Simulation summary

- TiRuNiGa (#99): LAK density of states within about 0.2 eV of the Fermi level 0.337 states/eV per atom
- SrSnHf$_2$O$_6$ (#25): MACE-MPA-0 (machine-learned potential) lowest optical phonon at the zone centre (negative if imaginary) -118.3 cm⁻¹
- corundum-type In2O3 (R-3c), +3.6% biaxial strain in the (0001) plane, other dimensions held: GGA-PBE mean electron effective mass 0.10 m_e; vs observed: unstrained In2O3 (cubic, Ia-3): electron mass = 0.3 m_e
- MnFeNi2 (Pmmm): GGA-PBEsol density of states within about 0.4 eV of the Fermi level 0.959 states/eV per atom, largest spin moment on one atom 2.737 μB
- HfMn$_3$Fe$_3$Ge$_6$ (#3), -1% uniaxial strain along [100]: GGA-PBEsol net magnetic moment 0.74 μB/atom
- Al2TeSe (R3m): PBE+D3(BJ) volume 27.4 Å³/atom
- MnFeNi$_6$ (#123): r²SCAN (remark: doubtful: it includes the strain energy of another functional's geometry) formation energy -0.18 eV/atom
- Ga$_3$N$_2$P (#156): PET-MAD-S 1.6 (machine-learned potential) volume 14.0 Å³/atom
- YSbO4 (I41/amd): GGA-PBEsol shear modulus (Hill average) 45.17 GPa, Young's modulus (Hill average) 121.5 GPa, elastic constant C11 216.0 GPa, elastic constant C12 57.09 GPa, elastic constant C13 92.44 GPa
- Ag$_2$TaNbO$_6$ (#146), +2% biaxial strain in the (0001) plane: PET-OMat-S+D3(BJ) (machine-learned potential) volume 12.5 Å³/atom
- Ge$_2$SSe (#123): DFT-LDA (remark: without LO-TO splitting) highest zone-center phonon frequency 137 cm-1
- MgHfTi$_2$ (#25), at 8 GPa: GGA-PBE calculated band gap 0.00 eV
- TaNBr, two-dimensional structure: GGA-PBE density of states within about 0.2 eV of the Fermi level 1.054 states/eV per atom
- ZrTi$_4$N$_5$ (#87), +2% biaxial strain in the (001) plane: MACE-MPA-0 (machine-learned potential) energy relative to the unstrained cell 12.61 meV/atom, mean in-plane stress, positive in tension 9.338 GPa
- LaGe2TaO6 (C2/m): GGA-PBEsol density 6.330 g/cm³, mean distance to the nearest neighbour 1.999 Å, lattice constant a 9.800 Å, lattice constant b 5.463 Å, lattice constant c 6.656 Å, β of the conventional cell 124.3 °
- CdSbTe3 (C2/m): PBE+D3(BJ) lattice constant a 7.170 Å, lattice constant b 12.46 Å, lattice constant c 7.691 Å, density 6.261 g/cm³, mean distance to the nearest neighbour 2.788 Å, β of the conventional cell 107.7 °